low-density amorphous InGaZnO4 (4.75 g/cm³), In atom (bonded to 5 O at 2.05 to 2.37 Å), quenched structure 2, no defects by r²SCAN (remark: such values missed their lab check, which had only other elements; a learned potential made the glass) -> ¹¹⁵In C_Q 137 MHz, electric field gradient asymmetry parameter 0.43